First-principles data

Compound	Symmetry	System	Theory	Remark	Calculated E_g [eV]
Ge2Ni6Si	P-62m	(10-10) surface plane, 16.7 Å slab	HSE	-	0.00
SrAgVTe3	P21/m	-	HSE	doubtful	0.31
MgAu2Bi	P4/mmm	-	HSE12s	-	0.00
vacancy-ordered double perovskite potassium hexachlorotitanate(IV)	Fm-3m	(111) surface plane, 11.2 Å slab	GGA-PBEsol	-	2.15
C4NbTa2Ti	P4mm	-	HSEsol	-	0.00
CdZn4Se2Te3	R3m	(11-20) surface, 8.4 Å film	HSE	-	2.51
MoRu7	P-6m2	(11-20) surface plane, 6.8 Å slab	HISS	-	0.00
HfZr2Ag	-	(110) film, about 9 Å thick, with Sc for the outermost Zr	HISS	-	0.00
Cr2MoW3	P4/mmm	(101) surface plane, 11.6 Å slab	HSE	-	0.00
Pb2CdS3	Cmcm	(001) surface, 11.7 Å film	r²SCAN	-	1.50
BaO	-	(10-10) film, about 8 Å thick, with Sr for the outermost Ba	r²SCAN	-	2.09
BrHIY	R3m	isolated sheet, 1 ML	HSE06+D3	-	4.41
BaBr4Mg2S4Sr3	Amm2	-	GGA-PBEsol	-	2.50
BaO6PtRu	P312	(11-20) surface plane, 7.9 Å slab	HSE	-	1.42
BaVS3 (barium vanadium trisulfide)	Cmc2_1	(110) surface plane, 23.0 Å slab	HSE	doubtful	0.45
Pt5Sn	C2/m	(100) surface plane, 16.7 Å slab	HSE	-	0.00
N3ScY2	Immm	(010) surface plane, 9.5 Å slab	HISS	-	1.72
S4Se2Sn2Zr	C2/m	isolated sheet, 2-layer	HISS	-	1.65
CaRuY2	P4/mmm	(110) surface plane, 4.8 Å slab	HISS	-	0.00
Ga2InSSeTe	Cm	-	r²SCAN-L	-	0.99
Fe7Mn	I4/mmm	-	HISS	-	0.00
HgSe2Sn	R3m	-	HISS	-	0.81
AgPd2Sc2	P4/mbm	(100) surface plane, 14.7 Å slab	HISS	-	0.00
La5AgIn4	P4/mmm	(110) surface, 10.4 Å film	HSE12	-	0.00